Calculations on orthorhombic Ba₂Sr₂BeO₅ (P2₁2₁2₁) with r2SCAN yield a density ρ of 5.13 g/cc, an energy relative to competing phases of 70 meV atom⁻¹ and an E_coh of 5.41 eV/atom.